Computed values

Crystal, Symmetry, Functional, Mean distance from Cs to its 16 nearest neighbours [Å]
CsRbLi2Br4, Imm2, DFT (PBEsol), 3.975